First-principles data

We ran DFT-r2SCAN on an O atom (bonded to 2 Ga and 1 Zn; to 2 Ga and 2 Zn without the defect; 2.23 Å from the defect) at an O vacancy (charge +2; the missing O was bonded to 1 In and 2 Ga; nearest metals Ga at 2.4 Å, In at 2.5 Å, Ga at 3.4 Å, In at 3.4 Å and Ga at 3.4 Å) in amorphous mixed oxide of indium, gallium and zinc in the atomic proportions 2:3:1 (remark: not checked against measurements; a learned potential made the glass; includes a lasting rearrangement of the glass; without the cell's charged background, about 0.2 eV higher per unit of positive charge; with the core hole its sign may differ) and found that its ΔEB(O 1s, initial state) with respect to the pristine-film O average is -0.07 eV and its initial-state ΔBE(O 1s) vs. the same atom without the defect is 0.19 eV.
We ran DFT-PBEsol on Bi_6 cluster on the clean TiC(100) surface (unreacted with the surface) (remark: the same calculation in r2SCAN+rVV10 missed its lab check; a larger cell may hold a lower, longer shape) and found that its heaped or upright minus flat-lying energy difference is 0.91 eV.
We ran r2SCAN ΔSCF on r2SCAN+rVV10 geometries on an F atom (in C5HF6O2; bonded to C; one of 6 alike) of reacted hexafluoroacetylacetone (enol) (split into C5HF6O2 (on Y) and H (on O)) on bixbyite (Ia-3) Y2O3 with a hydroxylated (111) face carrying bridging OH at an areal density of 3.1 nm⁻² (coverage 0.52 per nm²) (remark: its lab check passed, but had no case like this; other products may be lower) and found that its F 1s binding energy (referenced to the vacuum level of the adsorbate-free surface, calibrated to one measured line) is 692.93 eV.
We ran RPBE//rev-vdW-DF2 on atomic C coadsorbed with a pre-existing O adlayer (5.9 atoms nm⁻²) on Si-terminated TaSi2(10-12) (1.53 nm² cell) (remark: the same calculation in rev-vdW-DF2 missed its lab check on clean surfaces; the surface itself rearranges) and found that its ΔE_form (ref. CH4(g) and H2(g)) is 1.85 eV and its adsorption energy relative to that on the clean surface (positive = destabilized) is -0.41 eV.
When Ti/Ni(100) (single adatom) is calculated with RPBE, the adatom–Ni bond length (shortest) at the most stable site is 2.31 angstrom, the height above the topmost atom of the clean surface at the most stable adsorption site is 1.48 angstrom, the Bader charge at the most stable site is 1.05 e and the size of the adatom's Hirshfeld spin moment at its lowest-energy binding site is 0.46 μ_B.
When an ordered monolayer of the phosphonic acid C6H2F5O3P (R-PO(OH)2 → RPO3H* + H*, R = pentafluorophenyl, H* on a surface anion) on bare GaN(10-10) (3.04 molecules per nm², 1 per cell) is calculated with optB88-vdW on rev-vdW-DF2 geometries (remark: not checked against measurements; protons moved, so the layer isn't quite the equation's product), the SAM formation energy per molecule vs the unfunctionalized surface and gas-phase precursor (negative if exothermic) is -5.90 eV.
We ran r2SCAN+rVV10 on r2SCAN geometries on one Mn interstitial in FSG (SiOF) with 7% F (charge 0, mean over cells' lowest sites) (remark: not checked against measurements; the glass is a bond-switching model) and found that its dissolution energy relative to bulk Mn is 2.00 eV and its solution energy referenced to the isolated Mn atom is -1.46 eV.
We ran PBE0-D3(BJ)//ωB97X-D3(BJ) on the gas-phase dissociative ionization e⁻ + BCl2(NiPr2) → BCl(NiPr2) + Cl⁺ + 2 e⁻ (remark: not checked against measurements) and found that its thermochemical threshold at 0 K is 17.94 eV.
When interstitial lithium (Li_i) diffusion in orthorhombic iridium monosilicide (IrSi) (space group Pnma, no. 62) (axes b < a < c) is calculated with PBEsol on r2SCAN geometries (remark: not checked against measurements), the migration energy along [010] is 1.42 eV, the migration barrier within the (100) plane is 1.71 eV, the migration energy for three-dimensional diffusion is 2.28 eV and the formation energy of the highest transition state for Li migration, referenced to bulk Li is 1.94 eV.
When polar Pca2₁ Hf0.5Zr0.5O2 containing Cr on 12.5% of cation sites together with compensating O-site vacancies on 3.12% of O sites (stress-free, one quasi-random Hf14Zr14Cr4O62 cell, lowest unconstrained path found for polarization reversal in 32 formula units) is calculated with r2SCAN+rVV10 (remark: not checked against measurements; the path passes a structure below both polar states; may not be the barrier out of the starting state; the saddle is unconfirmed), the polarization reversal barrier is 10.2 meV per formula unit.
When gaseous Zr(OMe)4(SMe2) (name: (dimethyl sulfide)tetramethoxozirconium) is calculated with B2GP-PLYP-D3(BJ)//ωB97X-D3(BJ) (remark: not checked against measurements; more diffuse functions might bind the anion more; the ion is at best metastable), the adiabatic electron affinity (AEA) is -0.62 eV and the vertical detachment energy (VDE) of the anion is 0.18 eV.
We ran r2SCAN+rVV10 on the reaction Sn-O-H* + SiH(NMe2)3 → Sn-O-SiH(NMe2)2* + HNMe2 (next cycle's ligand exchange; following O-H* + SnCl4 → O-SnCl3* + HCl and then O-SnCl3* + H2O → O-SnCl2(OH)* + HCl and then O-SnCl2(OH)* + H2O → O-SnCl(OH)2* + HCl and then O-SnCl(OH)2* + H2O → O-Sn(OH)3* + HCl; the grafted Sn is bonded to one O and one OH of the surface) on α-cristobalite SiO2(101) with 4.9 single silanols per nm² (1.63 nm² cell) (remark: the starting surface has a lower form) and found that its post-reaction HOMO level of the slab relative to E_vac (any gaseous by-product removed) is -5.55 eV, its energy of the slab's lowest unoccupied state relative to the vacuum level after reaction and removal of any gas-phase product is -1.53 eV and its post-step minus pre-step surface dipole moment per cell (outward positive, any released gas excluded) is 0.65 e Å.
We ran RPBE on the manganese–vacancy pair (MnW–VW) in body-centered cubic tungsten (in the lowest form on its migration path) (remark: the same calculation in PBEsol missed its lab check) and found that its lowest eigenvalue of the elastic dipole tensor (positive for lattice expansion) is -15.1 eV, its second-largest principal component of the elastic dipole tensor (positive if the defect expands the lattice) is -15.1 eV and its largest eigenvalue of the defect force-dipole tensor (positive when the defect expands the lattice) is -14.8 eV.
We ran ωB97X-D3(BJ) on the gas-phase adduct of Nb(CH3O)Cl4 with CH3OH preceding protonolysis to Nb(CH3O)2Cl3 and HCl (singlet) and found that its Nb–Cl separation for the bond that undergoes scission in the reaction is 2.36 angstrom, its Mayer bond order of the Nb–Cl bond broken in the reaction is 0.97, its H–O separation for the bond that undergoes scission in the reaction is 0.97 angstrom, its Mayer bond order of the H–O bond broken in the reaction is 0.92, its separation of the niobium and oxygen atoms between which the reaction forms a bond is 2.27 angstrom and its Nb–O Mayer BO (bond made in the reaction) is 0.34.
When a single Pd adatom on bare monoclinic ZrO2(-111) is calculated with DFT-PBEsol (remark: the same calculation in r2SCAN+rVV10 missed its lab check on barriers), the lowest hopping diffusion barrier is 0.596 eV and the second-lowest directional hopping barrier for surface diffusion is 0.676 eV.
We ran LAK on r2SCAN geometries on an In atom (bonded to 4 O at 2.05 to 2.11 Å) in a-InZnO (In:Zn = 1:5) (defect-free, quenched sample 5) (remark: such values missed their lab check, which had only other elements; a learned potential made the glass) and found that its QCC C_Q for In-115 is -209 MHz.